With PBEsol, we obtain for AlAsCdSe [R3m] (remark: without LO-TO splitting) a highest phonon wavenumber at q = 0 (without LO–TO splitting) of 339 cm⁻¹.
With PBEsol, we obtain for ordered Ta0.5Nb0.5Pd2 [Pmmm] (remark: without LO-TO splitting) a highest phonon wavenumber at q = 0 (without LO–TO splitting) of 206 cm⁻¹.
Calculations on BaCdHP [P6_3mc] with r2SCAN (remark: without LO-TO splitting) yield a highest phonon wavenumber at q = 0 (without LO–TO splitting) of 1223 cm⁻¹.
Calculations on Fe7Mn [Im-3m] with PBEsol (remark: without LO-TO splitting) yield a highest phonon wavenumber at q = 0 (without LO–TO splitting) of 340 cm⁻¹.
With SevenNet-l3i5 (machine-learned potential), we obtain for LuO3Sc [P-6m2] (remark: without LO-TO splitting) a highest phonon wavenumber at q = 0 (without LO–TO splitting) of 720 cm⁻¹.
Calculations on KNa2RbTe4Zr [P2] with PBEsol (remark: without LO-TO splitting) yield a highest phonon wavenumber at q = 0 (without LO–TO splitting) of 242 cm⁻¹.
With r2SCAN, we obtain for Ag3Se2TaTe2 [Cmm2] (remark: without LO-TO splitting) a highest phonon wavenumber at q = 0 (without LO–TO splitting) of 255 cm⁻¹.
With HSE06, we obtain for CrLiSe2 [R3m] (remark: without LO-TO splitting) a highest phonon wavenumber at q = 0 (without LO–TO splitting) of 406 cm⁻¹.
Calculations on FeIn2Zr6 [P-62m] with SevenNet-l3i5 (machine-learned potential) (remark: without LO-TO splitting) yield a highest phonon wavenumber at q = 0 (without LO–TO splitting) of 180 cm⁻¹.
Calculations on Bi2GaS6Sc [Pm] with PBEsol (remark: without LO-TO splitting) yield a highest phonon wavenumber at q = 0 (without LO–TO splitting) of 343 cm⁻¹.
Calculations on CrMgTi2 [P4/mmm] (on the lattice of MgTi2Mo) with SevenNet-0 (machine-learned potential) (remark: doubtful: it relaxed to a cell whose proportions differ from the given one's by over 8%; without LO-TO splitting) yield a highest phonon wavenumber at q = 0 (without LO–TO splitting) of 267 cm⁻¹.
Calculations on SrCaCd2 [Fm-3m] with LDA (remark: without LO-TO splitting) yield a highest phonon wavenumber at q = 0 (without LO–TO splitting) of 158 cm⁻¹.